Bi₃Tl₄Na₄Cs₄Sb in R3m by PBEsol -> mixing energy relative to CsNaTlBi and CsNaTlSb in the R3m structure 0.276 meV/atom